## As4Hf3 (No. 220)
HISS+SOC results
calculated band gap E_g: 0.0 eV

## Be2SSe3TeZn3 (No. 8)
PET-OMat-S (machine-learned potential) results
lowest Γ-point phonon frequency excluding acoustic modes (imaginary reported as negative): 62.38 1/cm